a bilayer of WSiGeN4 (N-Ge-N-W-N-Si-N from the bottom) on WSiGeN4 (N-Si-N-W-N-Ge-N from the bottom) with its upper layer shifted 5/12 of the cell's long diagonal from AbBcBbA AcCbCcA stacking, sites lettered from the bottom, anions in capitals, AbBcBbA BaAcAaB is at 1/3; r²SCAN+rVV10 (remark: not checked against measurements); energy relative to AbBcBbA BaAcAaB stacking 14.74 meV per unit cell; interlayer spacing between the facing atomic planes 2.850 Å
tin-doped tetragonal-phase ZrO2 (P42/nmc), doping level 6.25% of cation sites, ε_xx = ε_yy = 0% referred to the polar phase's (001) plane, this phase's own lowest-energy orientation, one SQS realization, Zr30Sn2O64; DFT-LDA (remark: the same calculation in r2SCAN+rVV10 missed its lab check); mean static permittivity (at fixed strain) 47.4; static permittivity normal to the film (at fixed strain, with its fourfold axis in the film's plane) 62.1; lowest principal static permittivity (at fixed strain) 20.6; middle principal static permittivity (at fixed strain) 56.0; highest principal static permittivity (at fixed strain) 65.6
the gas-phase protolysis NbF5 + CH3C(O)OH → Nb(CH3C(O)O)F4 + HF; transition-state theory with Eckart tunneling on PBE0-D3(BJ)//ωB97X-D3(BJ) (remark: the same calculation in ωB97M-V missed its lab check on rates; overstated, as the saddle lies below the reactants); log10 of the rate constant in cm³ molecule⁻¹ s⁻¹ (100 °C, high-pressure limit) -15.0; log10 of the rate constant in cm³ molecule⁻¹ s⁻¹ (200 °C, high-pressure limit) -15.0; log10 of the rate constant in cm³ molecule⁻¹ s⁻¹ (300 °C, high-pressure limit) -14.9; log10 of the rate constant in cm³ molecule⁻¹ s⁻¹ (400 °C, high-pressure limit) -14.8
amorphous In-Ga oxide (In:Ga = 1:2), In atom (bonded to 5 O at 2.10 to 2.22 Å), defect-free, quenched sample 5; HSE06 on r²SCAN geometries (remark: such values missed their lab check, which had only other elements; a learned potential made the glass); quadrupole coupling C_Q of ¹¹⁵In 203 MHz
the gas-phase dissociative ionization e⁻ + Ta(vinyl)Cl4 → TaCl4 + C2H3⁺ + 2 e⁻; CCSD(T)//ωB97X-D3(BJ) (remark: not checked against measurements); thermochemical threshold energy at 0 K 11.36 eV
tetragonal (P42/nmc) Hf0.5Zr0.5O2 with Zn on 3.12% of the cation sites and compensating vacancies on 1.56% of the O sites, clamped to the polar phase's (001) plane at +2% biaxial strain, in its own lowest orientation, one quasi-random Zr16Hf15ZnO63 cell; r²SCAN+rVV10 (remark: this method missed its lab check; the tetragonal cell is distorted, and is tetragonal only on average); energy relative to the polar Pca21 film 36.7 meV per formula unit
amorphous SiBCN with 8 at.% H (Si28B24N54C8H10 model), reaction Si-N + HBr → Si-Br + H-N of one molecule with one Si-N bond, at one 1.66 Å bond picked as typical, with the attacked Si bonded to 3 N and 1 C, and the leaving N to 1 B and 1 Si at an angle of 144° to the bond; rev-vdW-DF2 on r²SCAN+rVV10 geometries (remark: the same calculation in r2SCAN+rVV10 missed its lab check on reaction energies; the glass is a bond-switching model; other bonds change too; this glass's gap and easiest reactions may be those of defects; the molecule splits at another bond first; the attacked bond doesn't fully break); reaction energy (from the free gas and the empty glass, negative if favourable) 2.33 eV
pristine (0001) facet of β-phase Si3N4, C atom (bonded to 3 C and N; C-C 1.53 Å, C-N 1.56 Å) of intact adsorbed SiH2(NHtBu)2, adsorbed at a surface density of 0.67 × 10¹⁴ per cm²; r²SCAN+rVV10 (remark: the surface is metastable, as it has a lower form; partly dissociated, with a bond stretched by over 18%; at best metastable, as a reacted form is lower); height above the adsorbate-free surface's top heavy atom 2.6 Å
α-cristobalite SiO2(101) surface with 4.9 single silanol groups per nm², band of the bend of CH bonded to two C and Zr (mixed with the C-C stretch of CH bonded to two C and Zr; the 4th highest in wavenumber of 6 such; 2 modes per cell) at the reacting site after the step O-SiMe3* + ZrCp(NMe2)3 → O-Zr(C5H5)(NMe2)2* + SiMe3(NMe2) (earlier: SiMe3(NMe2) binds at O-H and loses NMe2 as HNMe2), 1.6 nm² per periodic cell; rev-vdW-DF2 (remark: not checked against measurements; the product may have lower forms); infrared intensity (per cell, field normal to the surface) 32 km/mol
unsupported 6-cation-layer HfO2 (001) slab cleaved from the antipolar Pbca phase, Miller indices based on a 10.0 × 5.2 × 5.0 Å unit cell, unpassivated, 2 La_Hf + 1 V_O per 52 Å² cell, La in the first subsurface cation layer; LDA on r²SCAN+rVV10 geometries (remark: not checked against measurements; includes a lasting rearrangement of the host); solution energy (taking up hexagonal La2O3 and giving off monoclinic HfO2) 0.270 eV per La; change on doping in the vacuum-level step (face near the dopants minus far face) -0.49 eV
In-La co-doped wurtzite AlN with 12.5% In and 12.5% La on the cation sites, 0 GPa, one Al36In6La6N48 quasirandom supercell, lowest of the unconstrained ferroelectric switching paths found, 48 formula units; HSE06 on r²SCAN+rVV10 geometries; calculated band gap (at the transition state) 3.2 eV
TiN(100) + 5.6 S/nm² (adsorbed on the bare surface), reaction H2S(g) → S(surface) + H2(g), 0.71 nm² slab cell; rev-vdW-DF2//r²SCAN+rVV10 (remark: not checked against measurements; a rebuilt layer, which a real surface needn't reach); mean reaction energy (from zero up to this coverage) -0.53 eV
iPr-amd adsorbed on Al-terminated Ni2Al3(10-11), iPr-amd: N,N'-diisopropylacetamidinate; rev-vdW-DF2; shortest bond from adsorbate N to surface Al 1.96 Å; longest C-C bond length within the adsorbate 1.53 Å; longest C-N bond length within the adsorbate 1.49 Å
interstitial atom of Si sitting inside the free-standing WSi2N4 monolayer; dielectric-dependent range-separated hybrid r²SCAN; most stable charge with Fermi level in mid gap 0.00 e; highest stable charge 1 e; lowest stable charge -1 e
a-ZrO2-coated a-Al2O3, O atom (bonded to 3 Al at 1.77 to 1.84 Å; 2.6 Å from the defect's centre; 3.8 Å into the amorphous Al2O3 from the other interface) at an O vacancy (charge +2; 5.2 Å into the amorphous Al2O3 from the interface) in a stack; hybrid DFT (HSE06) (remark: one small model of the interface; includes a wider rearrangement of the stack); intrinsic-atomic-orbital (IAO) charge of O (ground state) -0.91 e
orthorhombic antipolar HfO2 (space group No. 61, Pbca) containing scandium on 12.5% of its cation sites and charge-balancing oxygen vacancies on 3.12% of its O sites, ε_xx = ε_yy = -2% referred to the polar phase's (111) plane, this phase's own lowest-energy orientation, one SQS realization, Hf28Sc4O62; DFT (PBEsol) (remark: not checked against measurements); energy relative to the polar Pca21 film -11.7 meV per formula unit
cluster of 3 Sn atoms on the bare NiAl(110) surface, no reaction with the surface; r²SCAN+rVV10 (remark: this method missed its lab check); energy of the heaped or upright form less the flat-lying form 1.44 eV
corundum (aluminum oxide), Zr–La defect pair (Zr(Al)–La(Al)), charge +1, atom: O with 2 Al at 1.86 to 1.87 Å, 1 Zr at 2.09 Å and 1 La at 2.54 Å, 2.1 Å from the defect; DFT (r2SCAN); Bader charge of O (ground state) -1.53 e; change in the Bader charge of O (from the perfect crystal) 0.14 e
cubic gallium arsenide in F-43m, #216, mode I cleavage on (111), cleavage between adjacent Ga and As planes spaced 2.46 Å apart; DFT (r2SCAN) (remark: may depend on the slab's thickness); rigid separation energy (rigidly separated, far apart) 2.703 J/m²
indium gallium oxide (amorphous, 3 In per 1 Ga), O atom (neighbours In at 2.22 Å (which has 5 O), In at 2.22 Å (5 O), In at 2.23 Å (5 O), In at 2.25 Å (6 O); 2.55 Å from the defect) at an O vacancy holding one H (charge +1; as H on metal; the missing O was bonded to 4 In; nearest metals In at 2.0 Å, In at 2.2 Å, In at 2.4 Å, In at 2.6 Å and In at 3.3 Å); DFT (r2SCAN) (remark: not checked against measurements; a learned potential made the glass; without the cell's charged background, about 0.2 eV higher per unit of positive charge; with the core hole its sign may differ); initial-state O 1s binding-energy shift (relative to its element's mean in the defect-free film) 0.66 eV; initial-state O 1s binding-energy shift (relative to the same atom without the defect) 0.41 eV
gas-phase protolysis WH2Cp2 + (CH3)2NNH2 → WH(CH3N(CH3)NH)Cp2 + H2; r²SCAN-D4//ωB97X-D3(BJ) (remark: the same calculation in ωB97M-V missed its lab check on transition metals' reaction enthalpies); reaction enthalpy at 298 K 34.4 kJ/mol
TiCl4 adsorbed on Si-terminated C54-TiSi2(111) precovered with 17.6 H per nm², 1.36 nm² cell; rev-vdW-DF2 (remark: the layer has a lower arrangement that the search missed; the search may have missed a lower arrangement of the layer; may include a further rebuilding of the surface; a rough estimate, and no saddle; the path's top lies elsewhere); energy to press the molecule through the layer, relative to the gas 0.17 eV
amorphous indium gallium zinc oxide with an atomic ratio of In:Ga:Zn = 1:3:6, O atom (bonded to 1 In and 3 Zn; 2.82 Å from the defect) at an O vacancy holding two H (charge 0; as two H on metals; the missing O was bonded to 1 Ga and 3 Zn; nearest metals Ga at 1.6 Å, Zn at 2.1 Å, Zn at 2.2 Å, Zn at 2.7 Å and Zn at 3.4 Å); DFT (r2SCAN) (remark: such values missed their lab check; a learned potential made the glass); quadrupole coupling C_Q of ¹⁷O 1.61 MHz; field-gradient asymmetry η 0.35
monoclinic gallium(III) oxide, Ce-for-Ga substitution (Ce(Ga)), octahedral Ga site, +1 charge state, free-carrier scattering neglected, defect concentration 1×10²⁰ cm⁻³, directionally averaged; r²SCAN + T-matrix and Boltzmann transport (remark: this method missed its lab check on dopants that give free carriers; the defect's scattering is probably a little low); lattice thermal conductivity at 300 K (with only the defect's force-constant change) 14.0 W/(m K)